First-principles data

amorphous indium gallium zinc oxide with an atomic ratio of In:Ga:Zn = 2:1:3, O atom (bonded to 2 In and 1 Ga; 3.93 Å from the defect) at interstitial H (charge -1; as a hydroxyl; nearest metals Zn at 2.3 Å, In at 2.5 Å, Zn at 2.6 Å, In at 2.8 Å and In at 2.8 Å) | HSE06 on r²SCAN geometries (remark: such values missed their lab check; a learned potential made the glass; it may ionize in a larger cell; metals trap two of the electrons, and in HSE06 such forms are almost never as stable as charge +1) | quadrupole coupling C_Q of ¹⁷O 4.28 MHz
amorphous In2O3 (a-In2O3), O atom (bonded to 4 In; 2.91 Å from the defect) at interstitial H (charge -1; as a hydroxyl; nearest metals In at 2.6 Å, In at 2.7 Å, In at 2.7 Å, In at 2.9 Å and In at 2.9 Å) | LAK on r²SCAN geometries (remark: such values missed their lab check; a learned potential made the glass; metals trap two of the electrons, and in HSE06 such forms are almost never as stable as charge +1; includes a lasting rearrangement of the glass) | quadrupole coupling C_Q of ¹⁷O -3.00 MHz
amorphous indium zinc oxide with an atomic In:Zn ratio of 1:3, O atom (neighbours Zn at 1.91 Å (which has 4 O), Zn at 1.93 Å (4 O), Zn at 1.93 Å (4 O), Zn at 2.46 Å (5 O); 3.02 Å from the defect) at interstitial H (charge -1; as H on metal; nearest metals Zn at 1.6 Å, Zn at 1.7 Å, Zn at 2.8 Å, Zn at 3.1 Å and Zn at 3.2 Å) | HSE06 on r²SCAN geometries (remark: such values missed their lab check; a learned potential made the glass; usually not the lowest form at this charge; includes a lasting rearrangement of the glass) | quadrupole coupling C_Q of ¹⁷O 2.03 MHz | field-gradient asymmetry η 0.81
amorphous gallium zinc oxide with an atomic Ga:Zn ratio of 2:1, O atom (neighbours Ga at 1.97 Å (which has 4 O), Zn at 1.97 Å (4 O), Zn at 2.10 Å (4 O), Zn at 2.11 Å (4 O); 3.89 Å from the defect) at an O vacancy (charge 0; the missing O was bonded to 3 Ga; nearest metals Ga at 1.6 Å, Ga at 1.7 Å, Zn at 3.4 Å, Zn at 3.4 Å and Ga at 3.5 Å) | r2SCAN (remark: such values missed their lab check; a learned potential made the glass; includes a lasting rearrangement of the glass; the sign means little, as η is near 1) | quadrupole coupling C_Q of ¹⁷O 3.52 MHz | field-gradient asymmetry η 0.95
amorphous indium gallium oxide with an atomic In:Ga ratio of 1:5, O atom (bonded to 3 Ga at 1.88 to 2.01 Å), defect-free, quenched sample 3 | r²SCAN with semicore states (remark: such values missed their lab check; a learned potential made the glass) | quadrupole coupling C_Q of ¹⁷O 3.93 MHz
amorphous indium gallium zinc oxide with an atomic ratio of In:Ga:Zn = 1:3:6, O atom (bonded to 3 Ga; 3.98 Å from the defect) at an O vacancy holding two H (charge +2; as one H on metal and a hydroxyl; the missing O was bonded to 4 Zn; nearest metals Zn at 1.8 Å, Zn at 2.1 Å, Zn at 2.7 Å, Zn at 2.9 Å and Ga at 3.5 Å) | HSE06 on r²SCAN geometries (remark: such values missed their lab check; a learned potential made the glass) | quadrupole coupling C_Q of ¹⁷O 5.63 MHz
amorphous indium gallium oxide with an atomic In:Ga ratio of 3:1, O atom (bonded to 4 In; 2.74 Å from the defect) at an O vacancy holding two H (charge 0; as two H on metals; the missing O was bonded to 3 In and 1 Ga; nearest metals In at 2.1 Å, Ga at 2.2 Å, In at 2.3 Å, In at 2.4 Å and In at 3.3 Å) | HSE06 on r²SCAN geometries (remark: such values missed their lab check; a learned potential made the glass) | quadrupole coupling C_Q of ¹⁷O 2.17 MHz
amorphous indium zinc oxide with an atomic In:Zn ratio of 5:1, O atom (bonded to 2 In and 1 Zn; 2.66 Å from the defect) at an O vacancy holding two H (charge 0; as two H on metals; the missing O was bonded to 3 In; nearest metals In at 2.0 Å, In at 2.3 Å, In at 2.5 Å, Zn at 2.9 Å and In at 3.4 Å) | HSE06 on r²SCAN geometries (remark: such values missed their lab check; a learned potential made the glass) | quadrupole coupling C_Q of ¹⁷O 5.14 MHz
amorphous In-Ga-Zn oxide (In:Ga:Zn = 1:1:2), O atom (bonded to 2 Ga and 2 Zn; to 2 Ga and 1 Zn without the defect; 3.83 Å from the defect) at an O vacancy with one H 2.2 Å away (charge -1; as H on metal; the missing O was bonded to 2 Ga and 1 Zn; the metals nearest to the vacant site are Ga at 1.6 Å, Zn at 1.7 Å, Ga at 2.7 Å, Zn at 3.1 Å and Zn at 3.2 Å) | HSE06 on r²SCAN geometries (remark: such values missed their lab check; a learned potential made the glass; metals trap two of the electrons, and in HSE06 such forms are almost never as stable as charge +1; includes a lasting rearrangement of the glass) | quadrupole coupling C_Q of ¹⁷O -2.89 MHz
low-density a-InGaZnO4 model with ρ = 4.75 g·cm⁻³, O atom (bonded to 2 In and 1 Ga; 3.85 Å from the defect) at two interstitial H from a split H2 (charge 0; as one H on metal and a hydroxyl; the metals nearest to either H are Zn at 1.9 Å, In at 1.9 Å, Ga at 2.4 Å, In at 2.5 Å and Zn at 3.2 Å) | r2SCAN (remark: such values missed their lab check; a learned potential made the glass) | quadrupole coupling C_Q of ¹⁷O 4.73 MHz | field-gradient asymmetry η 0.66
amorphous indium gallium zinc oxide with an atomic ratio of In:Ga:Zn = 4:1:1, O atom (bonded to 2 In and 1 Ga; to 1 In and 2 Ga without the defect; 3.31 Å from the defect) at interstitial H (charge -1; as a hydroxyl; nearest metals Ga at 2.5 Å, Ga at 2.5 Å, In at 2.6 Å, In at 2.7 Å and In at 2.8 Å) | LAK on r²SCAN geometries (remark: such values missed their lab check; a learned potential made the glass; the structure isn't a minimum in HSE06; metals trap two of the electrons, and in HSE06 such forms are almost never as stable as charge +1) | quadrupole coupling C_Q of ¹⁷O 3.71 MHz
amorphous indium gallium zinc oxide with an atomic ratio of In:Ga:Zn = 1:4:1, O atom (bonded to 2 Ga and 1 Zn; 3.30 Å from the defect) at an O vacancy holding one H (charge +1; as H on metal; the missing O was bonded to 2 Ga and 1 Zn; nearest metals Ga at 1.7 Å, Ga at 2.2 Å, Zn at 2.7 Å, Ga at 2.9 Å and Ga at 3.5 Å) | HSE06 on r²SCAN geometries (remark: such values missed their lab check; a learned potential made the glass) | quadrupole coupling C_Q of ¹⁷O 3.34 MHz
amorphous indium zinc oxide with an atomic In:Zn ratio of 2:1, O atom (bonded to 4 In; 2.59 Å from the defect) at an O vacancy holding two H (charge +2; as one H on metal and a hydroxyl; the missing O was bonded to 3 In and 1 Zn; nearest metals In at 2.1 Å, In at 2.1 Å, In at 2.6 Å, Zn at 2.9 Å and In at 3.2 Å) | HSE06 on r²SCAN geometries (remark: such values missed their lab check; a learned potential made the glass) | quadrupole coupling C_Q of ¹⁷O -2.13 MHz
amorphous gallium zinc oxide with an atomic Ga:Zn ratio of 1:1, O atom (bonded to 2 Ga and 1 Zn; 3.47 Å from the defect) at interstitial H (charge -1; as H on metal; nearest metals Zn at 1.6 Å, Ga at 1.8 Å, Zn at 2.4 Å, Ga at 3.0 Å and Zn at 3.1 Å) | r2SCAN (remark: such values missed their lab check; a learned potential made the glass; usually not the lowest form at this charge) | quadrupole coupling C_Q of ¹⁷O 5.34 MHz | field-gradient asymmetry η 0.88
amorphous indium gallium oxide with an atomic In:Ga ratio of 1:2, O atom (bonded to 1 In and 2 Ga; 2.98 Å from the defect) at interstitial H (charge +1; as a hydroxyl; nearest metals Ga at 2.4 Å, Ga at 2.5 Å, In at 2.6 Å, Ga at 2.9 Å and In at 3.3 Å) | HSE06 on r²SCAN geometries (remark: such values missed their lab check; a learned potential made the glass; includes a lasting rearrangement of the glass) | quadrupole coupling C_Q of ¹⁷O 5.94 MHz
amorphous In-Zn oxide (In:Zn = 1:2), O atom (bonded to 2 In and 2 Zn; 3.43 Å from the defect) at an O vacancy holding one H (charge +1; as H on metal; the missing O was bonded to 5 Zn; nearest metals Zn at 1.9 Å, Zn at 2.0 Å, Zn at 2.1 Å, Zn at 2.4 Å and Zn at 2.5 Å) | HSE06 on r²SCAN geometries (remark: such values missed their lab check; a learned potential made the glass) | quadrupole coupling C_Q of ¹⁷O -2.29 MHz
amorphous gallium zinc oxide with an atomic Ga:Zn ratio of 1:2, O atom (bonded to 2 Ga and 1 Zn; 2.82 Å from the defect) at an O vacancy holding one H (charge -1; as H on metal; the missing O was bonded to 3 Ga; nearest metals Ga at 1.5 Å, Ga at 1.9 Å, Ga at 2.0 Å, Zn at 2.5 Å and Zn at 3.4 Å) | LAK on r²SCAN geometries (remark: such values missed their lab check; a learned potential made the glass; it may ionize in a larger cell; metals trap two of the electrons, and in HSE06 such forms are almost never as stable as charge +1; the sign means little, as η is near 1) | quadrupole coupling C_Q of ¹⁷O 4.89 MHz
amorphous Ga2O3 (a-Ga2O3), O atom (neighbours Ga at 1.88 Å (which has 4 O), Ga at 1.91 Å (4 O), Ga at 2.20 Å (5 O), Ga at 2.20 Å (6 O); 3.96 Å from the defect) at an O vacancy holding one H (charge +1; as H on metal; the missing O was bonded to 3 Ga; nearest metals Ga at 1.8 Å, Ga at 2.1 Å, Ga at 2.4 Å, Ga at 3.2 Å and Ga at 3.5 Å) | HSE06 on r²SCAN geometries (remark: such values missed their lab check; a learned potential made the glass) | quadrupole coupling C_Q of ¹⁷O -4.91 MHz | field-gradient asymmetry η 0.33
amorphous indium gallium oxide with an atomic In:Ga ratio of 1:1, O atom (bonded to 3 Ga at 1.85 to 1.95 Å), defect-free, quenched sample 5 | r²SCAN with semicore states (remark: such values missed their lab check; a learned potential made the glass) | quadrupole coupling C_Q of ¹⁷O 5.25 MHz
amorphous indium gallium zinc oxide with an atomic ratio of In:Ga:Zn = 1:2:1, O atom (bonded to 1 In, 1 Ga and 1 Zn at 1.86 to 2.14 Å), defect-free, quenched sample 5 | LAK on r²SCAN geometries (remark: such values missed their lab check; a learned potential made the glass) | quadrupole coupling C_Q of ¹⁷O 2.60 MHz
amorphous indium gallium zinc oxide with an atomic ratio of In:Ga:Zn = 1:3:2, O atom (bonded to 2 In and 1 Ga at 1.78 to 2.13 Å), defect-free, quenched sample 8 | r²SCAN with semicore states (remark: such values missed their lab check; a learned potential made the glass) | quadrupole coupling C_Q of ¹⁷O 5.77 MHz
amorphous gallium zinc oxide with an atomic Ga:Zn ratio of 1:5, O atom (bonded to 4 Zn; to 5 Zn without the defect; 3.05 Å from the defect) at interstitial H (charge -1; as a hydroxyl; nearest metals Zn at 2.4 Å, Zn at 2.6 Å, Zn at 2.7 Å, Zn at 2.7 Å and Zn at 2.7 Å) | r2SCAN (remark: such values missed their lab check; a learned potential made the glass; metals trap two of the electrons, and in HSE06 such forms are almost never as stable as charge +1; includes a lasting rearrangement of the glass) | quadrupole coupling C_Q of ¹⁷O 2.73 MHz | field-gradient asymmetry η 0.82
amorphous indium gallium zinc oxide with an atomic ratio of In:Ga:Zn = 1:1:4, O atom (bonded to 1 Ga and 3 Zn; 3.36 Å from the defect) at interstitial H (charge +1; as a hydroxyl; nearest metals Zn at 2.4 Å, Zn at 2.5 Å, Zn at 2.5 Å, Zn at 2.7 Å and In at 3.2 Å) | LAK on r²SCAN geometries (remark: such values missed their lab check; a learned potential made the glass) | quadrupole coupling C_Q of ¹⁷O 3.57 MHz
amorphous In-Ga-Zn oxide (In:Ga:Zn = 5:1:6), O atom (bonded to 1 In and 2 Zn; 3.20 Å from the defect) at an O vacancy with one H 3.7 Å away (charge -1; as H on metal; the missing O was bonded to 2 In and 2 Zn; the metals nearest to the vacant site are Zn at 1.8 Å, In at 2.0 Å, Zn at 2.3 Å, In at 2.7 Å and In at 3.4 Å) | LAK on r²SCAN geometries (remark: such values missed their lab check; a learned potential made the glass; it may ionize in a larger cell; metals trap two of the electrons, and in HSE06 such forms are almost never as stable as charge +1) | quadrupole coupling C_Q of ¹⁷O -3.67 MHz
amorphous indium gallium zinc oxide with an atomic ratio of In:Ga:Zn = 10:1:1, O atom (bonded to 3 In; 2.96 Å from the defect) at interstitial H (charge +1; as a hydroxyl; nearest metals In at 2.7 Å, In at 2.7 Å, In at 2.7 Å, In at 3.2 Å and In at 3.2 Å) | r2SCAN (remark: such values missed their lab check; a learned potential made the glass; the structure isn't a minimum in HSE06) | quadrupole coupling C_Q of ¹⁷O -1.91 MHz | field-gradient asymmetry η 0.70
amorphous gallium zinc oxide with an atomic Ga:Zn ratio of 5:1, O atom (bonded to 3 Ga; 2.38 Å from the defect) at an O vacancy (charge +2; the missing O was bonded to 3 Ga; nearest metals Ga at 1.9 Å, Ga at 2.6 Å, Ga at 2.8 Å, Ga at 3.0 Å and Ga at 3.0 Å) | HSE06 on r²SCAN geometries (remark: such values missed their lab check; a learned potential made the glass; includes a lasting rearrangement of the glass) | quadrupole coupling C_Q of ¹⁷O 6.76 MHz
amorphous indium gallium zinc oxide with an atomic ratio of In:Ga:Zn = 2:3:1, O atom (bonded to 2 In and 2 Ga; to 1 In, 1 Ga and 1 Zn without the defect; 2.94 Å from the defect) at an O vacancy with one H 3.4 Å away (charge -1; as H on metal; the missing O was bonded to 2 In, 1 Ga and 1 Zn; the metals nearest to the vacant site are In at 1.5 Å, In at 1.8 Å, In at 2.6 Å, In at 2.8 Å and Ga at 3.4 Å) | r2SCAN (remark: such values missed their lab check; a learned potential made the glass; metals trap two of the electrons, and in HSE06 such forms are almost never as stable as charge +1) | quadrupole coupling C_Q of ¹⁷O 3.66 MHz | field-gradient asymmetry η 0.27
amorphous indium zinc oxide with an atomic In:Zn ratio of 1:1, O atom (bonded to 2 In and 1 Zn at 1.92 to 2.25 Å), defect-free, quenched sample 7 | LAK on r²SCAN geometries (remark: such values missed their lab check; a learned potential made the glass; the sign means little, as η is near 1) | quadrupole coupling C_Q of ¹⁷O -4.20 MHz
amorphous In-Ga oxide (In:Ga = 2:1), O atom (bonded to 2 In and 2 Ga at 1.97 to 2.22 Å), defect-free, quenched sample 7 | r²SCAN with semicore states (remark: such values missed their lab check; a learned potential made the glass) | quadrupole coupling C_Q of ¹⁷O 1.93 MHz
amorphous indium gallium zinc oxide with an atomic ratio of In:Ga:Zn = 3:1:1, O atom (bonded to 2 In, 1 Ga and 1 Zn; 3.18 Å from the defect) at an O vacancy holding two H (charge +2; as one H on metal and a hydroxyl; the missing O was bonded to 1 In and 2 Ga; nearest metals Ga at 1.9 Å, Ga at 2.2 Å, In at 2.8 Å, In at 3.4 Å and In at 3.5 Å) | LAK on r²SCAN geometries (remark: such values missed their lab check; a learned potential made the glass) | quadrupole coupling C_Q of ¹⁷O 3.12 MHz
amorphous indium gallium zinc oxide with an atomic ratio of In:Ga:Zn = 4:2:3, O atom (bonded to 3 In and 1 Ga; 2.76 Å from the defect) at an O vacancy with one H 3.5 Å away (charge -1; as H on metal; the missing O was bonded to 3 In and 1 Zn; the metals nearest to the vacant site are In at 1.9 Å, In at 2.2 Å, In at 2.2 Å, In at 2.4 Å and Zn at 2.9 Å) | HSE06 on r²SCAN geometries (remark: such values missed their lab check; a learned potential made the glass; it may ionize in a larger cell; metals trap two of the electrons, and in HSE06 such forms are almost never as stable as charge +1) | quadrupole coupling C_Q of ¹⁷O 2.15 MHz
amorphous In-Ga-Zn oxide (In:Ga:Zn = 2:1:2), O atom (bonded to 3 In at 2.10 to 2.18 Å), defect-free, quenched sample 5 | r²SCAN with semicore states (remark: such values missed their lab check; a learned potential made the glass) | quadrupole coupling C_Q of ¹⁷O 3.98 MHz